Simulation summary

According to r2SCAN, H-doped In$_2$O$_3$ (Ia-3, 4.8×10²⁰ cm⁻³, 1.04% of O sites substituted) (periodic array of neutral dopants, at the undoped r2SCAN lattice, site symmetry 1) (remark: not checked against measurements) has an average H nearest-neighbor distance of 2.293 angstrom, a shortest H nearest-neighbor distance of 2.050 angstrom, a longest bond length around H of 2.496 angstrom, a magnitude of the H off-centring from the lattice site of 0.20 angstrom and a ⟨d$_{NN}$⟩ of the replaced atom in the pure host of 2.188 angstrom.